DFT results

- Re (space group P63/mmc), free-standing 4.02 nm thick (0001) film, 18 atomic layers, 300 K, current along [11-20], by projection on atomic spheres: r²SCAN (remark: a lower magnetic state may have been missed) relative surface-state contribution to the ballistic conductance (states with over 75% weight within 5 Å of the surface) 9 %
- Ru (space group P6₃/mmc), free-standing (0001) slab, 2.99 nm thick,, 14-atomic-layer slab, ordered F adsorption on the top side at 7.9 × 10¹⁴ atoms/cm², conduction along [112̄0] at 300 K, site-projected within atomic spheres: r²SCAN relative surface-state contribution to the ballistic conductance (states with over 75% weight within 5 Å of the surface) 3 %